Relaxed structures from a DFT study of MoO2Br2 adsorbed on Mo(321) precovered with 12.6 NH per nm²

They can include metastable forms and reference structures, such as a clean host or a free molecule. Learned potentials proposed many of the starting structures, and made any amorphous part.

A slab (Br2H14Mo67N14O2), relaxed in rev-vdW-DF2 with the first 30 atoms held:
99
Lattice="9.9571 0 0 -1.9914 11.1768 0 0 0 25" pbc="T T F"
Mo 0 0 6
Mo 7.966 1.863 6
Mo 5.974 3.726 6
Mo 3.983 5.588 6
Mo 1.991 7.451 6
Mo 0 9.314 6
Mo 2.987 0.532 6.841
Mo 0.996 2.395 6.841
Mo 8.961 4.258 6.841
Mo 6.97 6.121 6.841
Mo 4.978 7.983 6.841
Mo 2.987 9.846 6.841
Mo 5.974 1.065 7.683
Mo 3.983 2.927 7.683
Mo 1.991 4.79 7.683
Mo 0 6.653 7.683
Mo 7.966 8.516 7.683
Mo 5.974 10.379 7.683
Mo 8.961 1.597 8.525
Mo 6.97 3.46 8.525
Mo 4.978 5.322 8.525
Mo 2.987 7.185 8.525
Mo 0.996 9.048 8.525
Mo -0.996 10.911 8.525
Mo 3.983 0.266 9.366
Mo 1.991 2.129 9.366
Mo 0 3.992 9.366
Mo 7.966 5.854 9.366
Mo 5.974 7.717 9.366
Mo 3.983 9.58 9.366
Mo 6.956 0.815 10.178
Mo 4.958 2.671 10.188
Mo 2.971 4.534 10.187
Mo 0.983 6.4 10.182
Mo -1.008 8.27 10.182
Mo 6.958 10.129 10.187
Mo 0.002 1.327 11.043
Mo 7.953 3.188 11.039
Mo 5.96 5.048 11.045
Mo 3.985 6.912 11.047
Mo 1.998 8.77 11.035
Mo -0.006 10.636 11.044
Mo 4.978 0.015 11.889
Mo 2.987 1.881 11.919
Mo 0.988 3.755 11.925
Mo -1 5.626 11.89
Mo 6.978 7.476 11.894
Mo 4.986 9.351 11.914
Mo 8.047 0.506 12.783
Mo 6.062 2.352 12.791
Mo 4.039 4.205 12.815
Mo 2.079 6.07 12.799
Mo 0.108 7.968 12.771
Mo 8.046 9.815 12.79
Mo 0.988 1.168 13.634
Mo 8.963 3.066 13.607
Mo 6.925 4.868 13.609
Mo 4.965 6.784 13.634
Mo 2.981 8.629 13.633
Mo 0.991 10.471 13.617
N 7.186 1.546 14.333
N 5.263 3.499 14.305
N 3.364 5.448 14.28
N 1.32 7.24 14.276
N -0.763 9.002 14.307
N 7.233 10.932 14.312
Mo 7.79 7.387 14.39
Mo 3.701 1.885 14.527
Mo -0.245 5.591 14.503
Mo 5.716 9.366 14.514
Mo 3.762 11.156 14.452
Mo 1.726 3.734 14.637
N 2.283 0.511 15.098
N 0.271 2.386 15.099
N 8.246 4.276 15.089
N 6.31 6.137 15.071
N 4.302 8.015 15.127
N 2.318 9.857 15.113
H 9.322 0.059 15.301
H 7.478 1.905 15.253
H 5.342 3.722 15.305
H 3.32 5.5 15.307
H 1.41 7.34 15.296
H -0.595 9.316 15.273
H -0.029 2.128 16.049
N 2.944 3.042 15.968
N 0.894 4.97 15.981
H 2.055 0.34 16.085
H 8.054 4.061 16.076
H 6.128 6.02 16.074
H 4.077 7.86 16.119
H 2.109 9.651 16.098
Br 7.276 8.554 16.679
Mo 5.06 10.709 16.84
Br 5.19 1.249 16.884
H 2.941 2.997 16.993
H 0.691 4.803 16.973
O 8.487 0.531 17.064
O 4.435 9.469 17.874

A slab (Br2H14Mo67N14O2), relaxed in rev-vdW-DF2 with the first 30 atoms held:
99
Lattice="9.9571 0 0 -1.9914 11.1768 0 0 0 25" pbc="T T F"
Mo 0 0 6
Mo 7.966 1.863 6
Mo 5.974 3.726 6
Mo 3.983 5.588 6
Mo 1.991 7.451 6
Mo 0 9.314 6
Mo 2.987 0.532 6.841
Mo 0.996 2.395 6.841
Mo 8.961 4.258 6.841
Mo 6.97 6.121 6.841
Mo 4.978 7.983 6.841
Mo 2.987 9.846 6.841
Mo 5.974 1.065 7.683
Mo 3.983 2.927 7.683
Mo 1.991 4.79 7.683
Mo 0 6.653 7.683
Mo 7.966 8.516 7.683
Mo 5.974 10.379 7.683
Mo 8.961 1.597 8.525
Mo 6.97 3.46 8.525
Mo 4.978 5.322 8.525
Mo 2.987 7.185 8.525
Mo 0.996 9.048 8.525
Mo -0.996 10.911 8.525
Mo 3.983 0.266 9.366
Mo 1.991 2.129 9.366
Mo 0 3.992 9.366
Mo 7.966 5.854 9.366
Mo 5.974 7.717 9.366
Mo 3.983 9.58 9.366
Mo 6.954 0.812 10.175
Mo 4.962 2.679 10.185
Mo 2.973 4.537 10.183
Mo 0.976 6.403 10.186
Mo -1.008 8.264 10.19
Mo 6.956 10.128 10.182
Mo 0.005 1.318 11.038
Mo 7.953 3.19 11.038
Mo 3.979 6.919 11.047
Mo 1.989 8.77 11.041
Mo -0.003 10.637 11.046
Mo 5.97 5.051 11.053
Mo 4.979 0.021 11.887
Mo 2.993 1.884 11.915
Mo 0.994 3.75 11.893
Mo 8.951 5.62 11.91
Mo 6.975 7.485 11.922
Mo 4.979 9.342 11.897
Mo 8.045 0.496 12.771
Mo 6.053 2.355 12.791
Mo 4.053 4.215 12.8
Mo 2.086 6.088 12.782
Mo 0.081 7.954 12.799
Mo 8.054 9.819 12.8
Mo 1.01 1.206 13.634
Mo 8.924 2.985 13.595
Mo 6.951 4.916 13.639
Mo 4.97 6.777 13.637
Mo 2.968 8.623 13.636
Mo 0.987 10.483 13.63
N 7.214 1.577 14.311
N 5.255 3.494 14.304
N 3.27 5.358 14.287
N 1.326 7.254 14.277
N -0.711 9.082 14.308
N 7.21 10.913 14.311
Mo -0.235 5.531 14.438
Mo 3.702 1.904 14.52
Mo 1.721 3.732 14.516
Mo 5.723 9.346 14.478
Mo 3.765 11.168 14.451
Mo 7.785 7.43 14.556
N 2.29 0.536 15.108
N 0.273 2.418 15.105
N 8.273 4.221 15.069
N 6.281 6.139 15.118
N 4.289 8.01 15.115
N 2.322 9.867 15.112
H 9.324 0.094 15.277
H 7.473 1.821 15.284
H 5.362 3.72 15.302
H 3.386 5.503 15.299
H 1.282 7.351 15.302
H -0.56 9.311 15.299
N 2.888 3.104 15.949
N -0.907 6.66 15.9
H 2.062 0.355 16.094
H -0.033 2.147 16.052
H 8.095 4.044 16.065
H 6.059 5.971 16.107
H 4.07 7.872 16.11
H 2.145 9.681 16.107
Br 5.179 1.265 16.825
Br 7.077 8.794 16.817
Mo 5.109 10.648 16.795
H 2.634 2.802 16.897
H -1.077 6.494 16.898
O 8.349 0.716 17.021
O 4.218 9.606 17.867
